First-principles data

Crystal & Symmetry & Theory & Theoretical band gap [eV] \\
\hline
MoO2 & Pnma & HSE & 0.94 \\
BiIn2O2F5 & Pnma & G0W0 with spin-orbit coupling & 3.98 \\